a superlattice built from repeated rutile TiO₂/SnO₂ (100) bilayers (repeating sequence of 5 then 1 cation planes, unstressed cell) was studied in HSE06 on r2SCAN+rVV10 geometries (remark: not checked against measurements; the rutile cell can't hold a distortion that may lower it), where its energy with respect to 0.833 rutile TiO₂ + 0.167 rutile SnO₂ equals 37.4 meV per formula unit.